Calculated properties

α-quartz silicon(IV) oxide, P_Si defect, net magnetization 1 μB (q = 0), 0 μB (q = -1), metastable geometry for q = 0; DD-r2SCAN (remark: one charge is never the lowest (negative U)); mass-weighted atomic displacement between the relaxed 0 and -1 charge states: 8.42 amu^½ Å; max. atomic displacement, 0/-1: 1.32 Å